DFT-r2SCAN run on cubic NZr in Fm-3m, under uniaxial compression along [110], all other stress components relaxed finished: small-strain Young's modulus = 357 GPa
DFT-r2SCAN run on cubic O₃Y₂ in Ia-3, bixbyite-type, [100] tensile loading, all other stress components relaxed finished: small-strain Young's modulus = 148 GPa
DFT-r2SCAN run on cubic Ag in Fm-3m, under uniaxial tension along [111], all other stress components relaxed finished: small-strain Young's modulus = 110 GPa
r²SCAN+rVV10 run on GaS in P63/mmc, β-GaS-type structure, in tension along [0001], other stresses relaxed finished: small-strain Young's modulus = 42 GPa